First-principles data

non-crystalline SiO2 with 4.1 surface OH groups per square nanometer, reaction O-H* + HfCl4 → O-HfCl3* + HCl at a full inhibitor layer of 2,2,6,6-tetramethyl-3,5-heptanedione (enol) (bound by Hthd + OH* → C11H19O2* + H2O; 1.4 per nm²), 1.45 nm² periodic slab, gas held at 10 Pa by transition-state theory on rev-vdW-DF2//r²SCAN+rVV10 (remark: not checked against measurements; a higher saddle may lie on the way; an unconfirmed saddle; one patch of a glass that a learned potential made; the reference layer relaxed to a lower form; the slab has a lower form; with estimated vibrations) → Arrhenius activation energy for reaction from the adsorbed state (250 °C) 0.68 eV, log10[k(250 °C)/s⁻¹] for the adsorbed precursor state reacting 6.5, log10 kr (reverse reaction, kr in s⁻¹) at 250 °C 10.4, log10 of the reaction probability per surface collision at 250 °C -3.8